compound	case	theory	remark	energy change on reactive adsorption of the gas-phase molecule (negative if exothermic) [eV]
NO on Si(100)-(2×1) with each dimer atom capped by a single H	coverage 0.85 per nm², reacted: its N on 2 Si, inserted into a surface bond, and in the surface 1 Si-Si bond opened	HSE06-D3//r2SCAN+rVV10	not checked against measurements; other products may be lower	-1.26
MoCl5 on a (2×1)-O overlayer at threefold hollows on Mo(110), θ_O = 1/2 ML	coverage 0.89 per nm², reacted: split into MoCl4 (on Mo and O) and Cl (on Mo), 1 Mo-Cl bond opened	r2SCAN+rVV10	not checked against measurements; other products may be lower	-4.39
AlMe3 adsorbed on amorphous SiO2 with 4.1 Si-CH3 per nm²	coverage 0.69 per nm², reacted: split into AlC2H6 (on O) and CH3 (on Si), 1 Al-C bond opened	HSE06-D3//r2SCAN+rVV10	not checked against measurements; one small patch, and a learned potential made the glass; counts from the monomer, though the vapour can be largely dimers; other products may be lower	-2.09
SiCl4/monoclinic HfO2(-111) adsorption system, bare surface	coverage 0.76 per nm², reacted: split into SiCl3 (on Hf and O) and Cl (on Hf), 1 Si-Cl bond opened	r2SCAN+rVV10	not checked against measurements; other products may be lower	-2.96
acetic acid adsorbed on Si0.5Ge0.5(100)-(2×1), with one H on each dimer atom	coverage 0.82 per nm², reacted: C2H5O2 (with H from the surface, on Si)	ωB97M-V//r2SCAN+rVV10	not checked against measurements; one random arrangement of the alloy; other products may be lower	-1.20
AlHMe2 adsorbed on bare NiSi(010), in the setting Pnma, whose b is the shortest axis	coverage 0.89 per nm², reacted: split into AlCH4 (on Ni and Si) and CH3 (on Si), 1 Al-C bond opened	r2SCAN+rVV10	not checked against measurements; the thin slab distorts; counts from the monomer, though the vapour can be largely dimers; the surface is metastable, as it has a lower form; other products may be lower	-3.20
NH adsorbed on Ru(0001), with a full layer of H in fcc hollows	coverage 0.99 per nm², reacted: NH2 (with H from the surface, on Ru)	RPBE	not checked against measurements; other products may be lower	-3.81
InMe3 adsorbed on bare Ge(100), with buckled dimers (p(2×2))	coverage 0.78 per nm², reacted: split into InC2H6 (on Ge) and CH3 (on Ge), 1 In-C bond opened	ωB97M-V//r2SCAN+rVV10	the same calculation in r2SCAN+rVV10 missed its lab check	-2.51
hydroxylated α-Al2O3(0001) (15.3 bridging OH per nm²) with adsorbed Ga2Cl6	coverage 0.73 per nm², reacted: split into 2 × GaCl3 (on O), 2 Ga-Cl bonds opened	r2SCAN+rVV10	not checked against measurements; other products may be lower	-2.73
SiMeCl3 adsorbed on bare cubic TaN(100), distorted	coverage 0.65 per nm², reacted: split into SiCH3Cl2 (on Ta) and Cl (on Ta), 1 Si-Cl bond opened	vdW-DF2	the same calculation in r2SCAN+rVV10 missed its lab check; the thin slab distorts; the surface is metastable, as it has a lower form; other products may be lower	-2.89
CF2(ads) on TiN(111) with oxygen termination (1 ML, next nitrogen sites) and an H:O ratio of 1:3 in the terminating layer, H being bound to O	coverage 1.08 per nm², reacted: CHF2 (with H from the surface, on O)	r2SCAN+rVV10	not checked against measurements; an idealized termination; other products may be lower	-2.83
WF6 over fluorinated c-In2O3(111) (bixbyite, 3.4 F_br per nm²)	coverage 0.56 per nm², reacted: split into WF5 (on In and O) and F (on In), 1 W-F bond opened	RPBE-D3//r2SCAN+rVV10	not checked against measurements; other products may be lower	-1.29
MoO2Cl2 adsorbed on bare AlN(10-10)	coverage 1.08 per nm², reacted: split into MoO2Cl (on Al and N) and Cl (on Al), 1 Mo-Cl bond opened	HSE06-D3//r2SCAN+rVV10	not checked against measurements; other products may be lower	-5.16